Computed values

According to DFT (r2SCAN), the (001) Bi2Sr2O7 surface in Imma (outermost layer a half-occupied layer of O, subsurface a half-occupied layer of Sr2Bi2, a half-occupied layer of O and O, from the bulk band edges) has an E_vac − E_CBM of 5.62 eV.

At the r²SCAN+rVV10 with HSE06 band edges level, an As-site vacancy in Al2SbAs in P-4m2 (remark: further charges may be stable) shows a zero-phonon transition energy for hole capture by the q = 0 defect of 0.70 eV, a structural relaxation energy after a defect of charge 0 captures a hole of 0.58 eV, a mean energy of the phonons coupled to hole capture by a centre of charge 0 of 14 meV, a lower limit of the Huang-Rhys parameter for hole capture at q = 0 of 41.4 and a classical hole capture barrier (q = 0) of 0.01 eV.

According to DFT (r2SCAN), a neutral O-site vacancy in AlYGeO5 in Pbam (Wyckoff site 4h, x = 0.15, y = 0.07, z = 0.5, oxygen-rich growth) has an E_f of 4.75 eV.

At the r²SCAN+rVV10 with HSE06 band edges level, a Sr-site vacancy in strontium trisulfide (SrS3) in Aea2 (in the growth limit that most favours this defect) (remark: further charges may be stable) shows a defect formation energy at the valence band maximum (q = -2) of 2.28 eV.